Calculated properties

When PdPtSi2 (space group Pmc21, #26) is calculated with PET-MAD-S 1.6 (machine-learned potential), the G_VRH is 68.02 GPa, the E_VRH is 178.8 GPa, the Poisson's ratio νH in the Hill approximation is 0.314, the polycrystalline longitudinal sound velocity is 5.024 km/s, the transverse acoustic velocity vT in polycrystalline form is 2.616 km/s and the θD^el is 353.9 K. We ran r²SCAN+D3(BJ)-ATM on substitutional Si on the Al site (site 1 of 2) in aluminum titanate (space group Cmc21, #36) (1 in 12) (remark: doubtful: the moment doesn't fit the electron count, so bands are partly filled on this k-mesh) and found that its total magnetic moment per cell is 0.810 Bohr magnetons and its largest local magnetic moment (spin contribution) is 0.518 Bohr magnetons. When a (100)-oriented GeMoZr surface (space group Pnma, #62) (14.0 Å film) is calculated with GGA-PBEsol, the calculated E_gap is 0.00 eV. We ran HSE on a (001)-oriented BLaNRh surface (space group P4/nmm, #129) (22.4 Å film) (remark: doubtful: it includes the strain energy of another functional's geometry) and found that its surface energy per unit area is 0.98 J/m2. We ran r²SCAN+SOC on Zr at a substitutional site in body-centered cubic sodium (1 in 32) (remark: doubtful: the k-mesh, or the interpolation on it, may be too coarse) and found that its mean density of states in a window of roughly ±0.4 eV centred on EF is 0.643 states/eV per atom. We ran r²SCAN on a (110)-oriented AgCl6Rb2Rh surface (space group Fm-3m, #225) (10.5 Å film) and found that its average nearest-neighbour interatomic distance is 2.597 Å, its slab thickness between the outermost nuclei is 10.43 Å and its shortest interatomic distance is 2.312 Å. When GeS3Sc6Se2 (space group C2/m, #12) is calculated with r²SCAN, the lattice constant a is 6.547 Å, the cell parameter along the b axis is 11.35 Å and the unit-cell edge length c is 6.552 Å. When substitutional vanadium on the Si site in orthorhombic silicon diselenide (1 in 12) is calculated with DD-RSH-CAM, the calculated maximum bandgap in the neighbourhood of the Fermi energy is 2.466 eV, the calculated energy gap between occupied and unoccupied states is 2.466 eV, the total magnetic moment per cell is 1 Bohr magnetons and the largest local magnetic moment (spin contribution) is 1.274 Bohr magnetons. When undoped SiSe2 (phase not stated) is measured, the band gap is 2.4 eV. We ran HSE on substitutional Fe on the Al site (site 2 of 2) in AlAs4In3 (space group Cm, #8) (1 in 6) and found that its total magnetic moment per cell is 5 Bohr magnetons and its largest local magnetic moment (spin contribution) is 3.857 Bohr magnetons. We ran r²SCAN on a (10-10)-oriented Ge2Si surface (space group P-3m1, #164) (6.8 Å film, hydrogen-capped) and found that its electron affinity (EA) is 3.18 eV. We ran MACE-MPA-0 (machine-learned potential) on A15 PtTa3 and found that its ΔEf is -0.45 eV/atom. When a neutral missing O atom in Cs2F4O2Os (space group C2/m, #12) (36-atom cell) is calculated with r²SCAN, the total magnetic moment per cell is 2 Bohr magnetons. We ran GGA-PBEsol on substitutional Ge on the Ga site (site 2 of 2) in Al2GaP3 (space group P3m1, #156) (1 in 8) (remark: doubtful: the moment doesn't fit the electron count, so bands are partly filled on this k-mesh) and found that its total magnetic moment per cell is 0.556 Bohr magnetons and its largest local magnetic moment (spin contribution) is 0.068 Bohr magnetons. When substitutional P on the Ga site in chalcopyrite silver gallium telluride (1 in 8) is calculated with BLYP, the energy of substitution is 2.02 eV. When a neutral missing Zr atom (12-fold site) in OSc3Zr (space group Cm, #8) (30-atom cell) is calculated with GGA-PBEsol, the mean density of states in a window of roughly ±0.4 eV centred on EF is 1.094 states/eV per atom. When substitutional Au on the Pt site (next to 8 Pt and 4 W) in NiPt6W (space group P4/mmm, #123) (1 in 24) is calculated with r²SCAN, the mean density of states in a window of roughly ±0.4 eV centred on EF is 0.762 states/eV per atom, the spin polarization ratio near the Fermi energy is -27.82 %, the total magnetic moment per cell is 5.512 Bohr magnetons and the largest local magnetic moment (spin contribution) is 1.009 Bohr magnetons. When Al substituting for In in SrNi4In2 (space group I4/mcm) (1 in 8) is calculated with r²SCAN, the lattice constant a is 7.810 Å, the unit-cell edge length c is 7.723 Å, the average nearest-neighbor distance at the 8-coordinate dopant site is 2.512 Å and the ΔV_atom/V_atom is -3.139 %. When substitutional Sb on the Mo site in wolframite-type magnesium molybdate (space group P2/c, #13) (1 in 4) is calculated with TPSS, the total magnetic moment per cell is 1 Bohr magnetons and the largest local magnetic moment (spin contribution) is 0.262 Bohr magnetons. We ran GGA-PBEsol on the (010) surface of InGaS2 (space group P21/m) (7.3 Å film) and found that its electron affinity (EA) is 3.62 eV. We ran MS-PBEl on substitutional Pb on the Sn site (6-fold site) in RuSn3Sr (space group I4mm, #107) (1 in 15) (remark: doubtful: it includes the strain energy of another functional's geometry) and found that its energy of substitution is 0.52 eV. We ran PBEsol+D3 on a (100)-oriented AsAu2RbS4 surface (space group I222, #23) (9.3 Å film) and found that its ionization potential (IP) is 5.50 eV. We ran GGA-PBEsol on a neutral Ga-on-Al antisite (site 1 of 3) in Ca2CuGa3Al4 (space group P-4m2) (30-atom cell, from the pure elements) and found that its defect formation energy is -0.02 eV. We ran SevenNet-l3i5 (machine-learned potential) on AgGa2Pt (space group Pmc21, #26) and found that its bulk modulus B is 90 GPa. We ran OFR2 on substitutional Zr on the Ti site (12-fold site) in AsTi2 (space group P31m, #157) (1 in 18) (remark: doubtful: it includes the strain energy of another functional's geometry) and found that its energy of substitution is 0.54 eV. We ran r²SCAN on substitutional Pt on the Zr site in zirconium germanate (space group I41/a, #88) (1 in 4) and found that its energy of substitution is 11.71 eV. We ran HSE on Al9CaY2 (space group R-3m, #166) and found that its mean density of states in a window of roughly ±0.4 eV centred on EF is 0.368 states/eV per atom. We ran GGA-PBEsol on CsSr2SbO5 (space group Immm) and found that its volume per atom is 16.4 A^3/atom. We ran GGA-PBEsol on a (101)-oriented Ba2Bi3O2Sr4 surface (space group I4/mmm, #139) (14.9 Å film) and found that its E_vac − EF is 2.86 eV. We ran r²SCAN on the (10-10) surface of ZrNiGa (space group P-62m) (11.8 Å film) and found that its surface energy per unit area is 2.27 J/m2. We ran MS-PBEl on a (010)-oriented Ni5Ti surface (space group Cmmm, #65) (5.3 Å film) and found that its E_vac − EF is 4.40 eV. We ran WC on a (110)-oriented CoFe3Pt4 surface (space group P4/mmm, #123) (3.8 Å film) (remark: doubtful: it includes the strain energy of another functional's geometry) and found that its surface energy per unit area is 2.70 J/m2. When a (100)-oriented GeKNO surface (space group Pca21, #29) (8.6 Å film) is calculated with HSE, the calculated E_gap is 3.57 eV.